Computed values

AlZnAsSe [R3m, No. 160] by a fit to the RPA's screening (on r2SCAN's bands) → inverse range of the screening 1.20 Å⁻¹
Pt11Zn5 [P2/m] by r2SCAN → density 17.52 g/cm³, energy above competing phases 32 meV/atom, cohesive energy 4.76 eV/atom, states at Fermi level 0.64 per eV per atom
antiperovskite La3InO [Pm-3m] by r2SCAN+rVV10 → volume 25.9 Å³/atom
B$_2$SeS$_2$ [I4$_1$md, No. 109], phosphorus atom occupying a sulfur lattice site (P$_{\mathrm{S}}$) by the study of a defect (r2SCAN+rVV10, against HSE06's band edges, with one trapped carrier's self-interaction removed) → defect's formation energy in mid-gap, under the growth that favours it 1.08 eV
Al$_2$CuNi [Fm$\bar{3}$m, No. 225] by PBE → net moment 0.00 μB/atom
CsVTeO6 [P3] by r2SCAN+U → density 4.39 g/cm³, energy above competing phases 54 meV/atom
AlAs with 40% GaAs, doped with 10^18.43 cm⁻³ Cd, grown at 500 °C with anion share 0.3 by VASP (PBEsol with hybrid band edges) → log10 of the holes per cm³ 17.32, supersaturation 0.577 eV
BAs doped to 10^18.85 cm⁻³ with beryllium, grown at 900 °C in 10^−1 bar of hydrogen with the anion chemical potential a fraction 0.5 of the way from the anion-poor to the anion-rich limit, and subsequently annealed at 700 °C by VASP (PBEsol with hybrid band edges) (remark: an upper limit) → log10 of the compensating charge per cm³ 12
Ti$_2$MgLi$_2$N$_4$ [R$\bar{3}$m, No. 166] by r2SCAN → volume 9.2 Å³/atom
fourfold vacancy in polar HfO2 at Δμ(O) = −4.13 eV by our DFT code (r2SCAN, Freysoldt) (remark: Fermi level 2 eV below the conduction edge) → formation energy 2.29 eV
Sr3Ca2Ti2O7(O2)2 [C2/m] by r2SCAN → net moment 0.00 μB/atom
NbLaBa$_2$O$_6$ [R$\bar{3}$, No. 148] by r2SCAN → density 6.18 g/cm³, energy above competing phases -16 meV/atom, cohesive energy 6.43 eV/atom
Bi$_2$Ag$_3$Na$_3$ [R$\bar{3}$m, No. 166] by HSE06 → calculated band gap 0.47 eV
RbVO3 [Pbcm] by r2SCAN → hole self-trapping energy 0.67 eV, depth of the self-trapped hole's level 1.62 eV
doped Ga$_2$AsP layer (d = 1.4 µm, N = 1·10¹⁵ cm⁻³) by golden-rule ionisation rates on PBE orbitals with energies matched to HSE06 → electrons' ionisation threshold 3.38 eV
Al$_{12}$Pd [Cmmm, No. 65], (151) surface by r2SCAN → surface energy 1.02 J/m2
ZnTe, doped with 10^16.75 cm⁻³ P, grown at 700 °C with anion share 0.2 by our DFT code (r2SCAN) (remark: in holes, at the solubility limit) → log10 of the doping limit per cm³ 20.10
BeNdSi [P6$_3$/mmc, No. 194], (0001) surface by r2SCAN → surface energy 1.71 J/m2
MgCaSiS$_4$ [Pnma, No. 62] by r2SCAN → energy of formation -1.55 eV/atom
CuYOSe [R$\bar{3}$m, No. 166], (0001) surface by learned potential, on a structure that it relaxed and DFT didn't → adsorption energy of CO by a learned potential, on a structure that it relaxed and DFT didn't -0.84 eV
IrBa$_2$I$_2$ [P$\bar{3}$m1, No. 164] by vdW-DF-cx (remark: the magnetic order is undecided) → largest atomic moment 0.98 μB, magnetisation 0.06 T, size of the spin polarisation at Fermi level 100 %, lead of parallel spins over the best other order 0.0 meV per magnetic atom
BCl3, 100 °C by B3LYP-D3(BJ) saddle energies with OrbMol vibrations in transition-state theory and a hole-coating simulation → log10 of the exposure that coats the hole, in Pa·s 1.59
CdTe: CdTe with 1 As and 3 Se added, and 3 Te removed, in charge state +1, structure 1084d6 by r2SCAN → energy from the start -0.16 eV
cotunnite tantalum oxynitride, (010) surface by r2SCAN → surface energy 0.81 J/m2